Computed values

With r²SCAN on HSE06 geometries, we obtain for the N_O–N_O complex in theta-Al2O3 (charge -1, spin 1/2, on the O site with 3 Al at a mean 1.79 Å and the O site with 3 Al at a mean 1.79 Å, about C2h symmetry, nucleus: O with 3 Al at 1.78 to 1.87 Å, 2.92 Å from the atom with the most spin, mean of 4 alike) (remark: this charge is never the stable one; in a test radical the isotropic part was over 25% off the all-electron value) an isotropic hyperfine parameter a for ¹⁷O of -2.62 MHz and a ¹⁷O dipolar hyperfine coupling T (A∥ = a_iso + 2T) of -1.28 MHz.

Calculations on Sc on Y's site in cubic Y2O3 (space group Ia-3) (charge +1, spin 1/2, on the Y site with 6 O at a mean 2.28 Å, about C1 symmetry, nucleus: O with 4 Y at 2.23 to 2.34 Å, 3.06 Å from the atom with the most spin) with PBEsol on HSE06 geometries yield an isotropic hyperfine parameter a for ¹⁷O of -1.27 MHz, a ¹⁷O dipolar hyperfine coupling T (A∥ = a_iso + 2T) of -5.34 MHz, a quadrupolar coupling constant χ of oxygen-17 of 0.75 MHz and a Voronoi atomic spin population ρ of 0.034 electrons.

With PBEsol on HSE06 geometries, we obtain for the Ga_Zr–Al_Zr complex in monoclinic ZrO2 (space group P21/c) (charge -1, spin 1/2, about C1 symmetry, nucleus: O with 1 Ga at 1.91 Å and 2 Zr at 2.13 to 2.19 Å, 2.56 Å from the atom with the most spin) (remark: this charge is never the stable one) an isotropic hyperfine parameter a for ¹⁷O of -13.5 MHz, a ¹⁷O dipolar hyperfine coupling T (A∥ = a_iso + 2T) of -20.3 MHz, a quadrupolar coupling constant χ of oxygen-17 of -3.44 MHz and a Voronoi atomic spin population ρ of 0.128 electrons.

Calculations on the H_i–La_Hf complex in polar orthorhombic HfO2 (space group Pca21) (charge +1, spin 1/2, about C1 symmetry, nucleus: O with 1 O at 2.07 Å and 4 Hf at 2.21 to 2.29 Å, 2.07 Å from the atom with the most spin) with DD-PBE0 on HSE06 geometries (remark: a lower, rearranged state exists; the electron may be partly the host's own) yield an isotropic hyperfine parameter a for ¹⁷O of -66.5 MHz, a ¹⁷O dipolar hyperfine coupling T (A∥ = a_iso + 2T) of -65.1 MHz, a quadrupolar coupling constant χ of oxygen-17 of -6.26 MHz and a Voronoi atomic spin population ρ of 0.396 electrons.

With DD-PBE0 on HSE06 geometries, we obtain for the Ti_Ga–F_O complex in beta-Ga2O3 (space group C2/m) (charge +1, spin 1/2, on the O site with 3 Ga at a mean 1.91 Å and the Ga site with 6 O at a mean 2.00 Å, about C1 symmetry, nucleus: O with 2 Ga at 1.83 to 1.93 Å and 1 Ti at 1.99 Å, 1.99 Å from the atom with the most spin) an isotropic hyperfine parameter a for ¹⁷O of 4.96 MHz, a ¹⁷O dipolar hyperfine coupling T (A∥ = a_iso + 2T) of -2.48 MHz, a quadrupolar coupling constant χ of oxygen-17 of -3.91 MHz and a Voronoi atomic spin population ρ of 0.020 electrons.

With PBEsol on HSE06 geometries, we obtain for the point defect Cr_Mg in MgO (charge +2, spin 1, about C2h symmetry, nucleus: O with 6 Mg at 2.09 to 2.12 Å, 3.62 Å from the atom with the most spin, mean of 4 alike) an isotropic hyperfine parameter a for ¹⁷O of -0.34 MHz, a ¹⁷O dipolar hyperfine coupling T (A∥ = a_iso + 2T) of -0.19 MHz, a quadrupolar coupling constant χ of oxygen-17 of -0.15 MHz and a Voronoi atomic spin population ρ of -0.002 electrons.

With DD-PBE0 on HSE06 geometries, we obtain for the H_i–Al_Hf complex in HfZrO4 (space group Pc) (polar orthorhombic phase, Hf and Zr in alternate (001) planes, charge -1, spin 1/2, about C1 symmetry, nucleus: O with 2 Hf at 2.13 to 2.26 Å and 2 Zr at 2.15 to 2.21 Å, 2.21 Å from the atom with the most spin) (remark: this charge is never the stable one) an isotropic hyperfine parameter a for ¹⁷O of -6.47 MHz, a ¹⁷O dipolar hyperfine coupling T (A∥ = a_iso + 2T) of -5.12 MHz and a Voronoi atomic spin population ρ of 0.064 electrons.

With r²SCAN on HSE06 geometries, we obtain for the point defect Cr_La in hexagonal La2O3 (space group P-3m1) (charge +1, spin 1, about C3v symmetry, nucleus: O with 1 Cr at 1.82 Å and 3 La at 2.40 to 2.41 Å, 1.82 Å from the atom with the most spin) (remark: in a test radical the isotropic part was over 25% off the all-electron value) an isotropic hyperfine parameter a for ¹⁷O of -3.31 MHz and a ¹⁷O dipolar hyperfine coupling T (A∥ = a_iso + 2T) of 3.88 MHz.

Calculations on the point defect N_O in bixbyite In2O3 (charge +2, spin 1/2, about C1 symmetry, nucleus: O with 4 In at 2.16 to 2.23 Å, 2.71 Å from the atom with the most spin) with hybrid DFT (HSE06) yield an isotropic hyperfine parameter a for ¹⁷O of -15.5 MHz, a ¹⁷O dipolar hyperfine coupling T (A∥ = a_iso + 2T) of -7.82 MHz, a quadrupolar coupling constant χ of oxygen-17 of 1.51 MHz, a ηQ of 0.44, a Voronoi atomic spin population ρ of 0.044 electrons and a s-orbital spin population in the atom's PAW sphere of 0.002 electrons.